Computed values

Within r²SCAN, monoclinic beryllium iron oxide Be₁₅FeO₁₆(041) (space group Cm, no. 8) is found to have a surface energy per unit area of 1.35 J/m².
tetragonal Ga₂SbSe(001) (space group P4/mmm, no. 123) was studied in r2SCAN+rVV10, where its WF equals 5.54 eV.
orthorhombic zirconium lead oxide Zr₃PbO (space group Cmcm, no. 63) was studied in r²SCAN, where its elongation of the equilibrium morphology equals 1.21, its ECS flatness equals 1.08, its percentage of total facet area from the dominant form in the equilibrium morphology equals 45 %, its average surface energy of the equilibrium crystal shape equals 1.181 J/m², its energy of formation of a 5 nm nanocrystal equals -1.074 eV/atom and its Wulff crystal sphericity equals 0.92.
Within r²SCAN, tetragonal MnAl₄ intermetallic (space group I4/m, no. 87) is found to have a bulk modulus of 90 GPa.
tetragonal Ga₂TeS₂(110) (space group I4₁md, no. 109) was studied in RPBE (remark: relaxed again to a volume 10% larger than its try's), where its RPBE adsorption energy of C equals 3.62 eV.
Within r2SCAN+D4, Y4TeS2 (space group R-3m) is found to have a theoretical density of 5.10 g/cm³, an E_compound − E_competing phases of 40 meV atom⁻¹ and a density of states at the Fermi level of 0.34 per eV per atom.
The (101) surface of BaLa2Sc2O7 (space group I4/mmm) was studied in r²SCAN, where its surface energy per unit area equals 1.01 J/m².
Within r²SCAN, a neutral nitrogen monovacancy in monoclinic magnesium vanadium nitride Mg₂VN₃ (space group Cc, no. 9) is found to have a change in net magnetic moment per vacancy of 1 μB.
Within an estimate of Ce³⁺'s light (r2SCAN+U ΔSCF and a learned potential's force constants, scaled to measurement), tetragonal cesium strontium chloride Cs₃Sr₂Cl₇ (space group I4/mmm, no. 139) (remark: in a strongly distorted host) is found to have a predicted energy of the 5d–4f luminescence of Ce³⁺ of 3.43 eV.
Within r2SCAN+rVV10, orthorhombic AgGaTeSe(012) (space group I2₁2₁2₁, no. 24) is found to have a surface energy per unit area of 0.46 J/m².
Within r2SCAN+rVV10, orthorhombic strontium zinc tin selenide SrZnSnSe₄ (space group Ama2, no. 40) is found to have a mean atomic volume of 28.0 Å³ per atom.
Within r²SCAN, tetragonal Nb₃W₂Mo₄ intermetallic (space group I4/mmm, no. 139) is found to have a bulk modulus of 249 GPa.